Computed values

formula & space group & case & functional & work function Φ [eV] \\
\hline
(010) NbCoP surface & No. 62 & t$_{film}$ = 7.1 Å & DFT-PBEsol & 4.43 \\
(001) LaFeAl$_4$ surface & No. 51 & t$_{film}$ = 6.9 Å & DFT-r2SCAN & 2.99 \\